Cu2AgBr3 (space group Cmcm, No. 63); HSEsol; computed smallest direct gap: 2.267 eV